DFT results

Task: estimate the r2SCAN+D4 result for neutral interstitial H in RbCdInCl$_6$ [#149] (27 atoms/cell).
Answer: net magnetic moment of the simulation cell (spin only) 1 μ_B and maximum site-projected spin moment 0.336 μ_B